[PBEsol+DMFT] AgRhS2 (R-3m): largest screened d-shell local moment in the paramagnetic phase = 0.000 μ_B, largest instantaneous d-shell magnetic moment = 1.162 μ_B
[PBEsol+DMFT] CaTi2Pt3 (P4/mmm): largest screened d-shell local moment in the paramagnetic phase = 0.208 μ_B, largest instantaneous d-shell magnetic moment = 1.581 μ_B, quasiparticle mass enhancement 1/Z = 1.141
[PBEsol+DMFT] YCoIn5 (P4/mmm): largest screened d-shell local moment in the paramagnetic phase = 0.121 μ_B, largest instantaneous d-shell magnetic moment = 1.383 μ_B, quasiparticle mass enhancement 1/Z = 1.172
[PBEsol+DMFT] Mo2Al (Fmmm): largest screened d-shell local moment in the paramagnetic phase = 0.084 μ_B, largest instantaneous d-shell magnetic moment = 1.743 μ_B, quasiparticle mass enhancement 1/Z = 1.106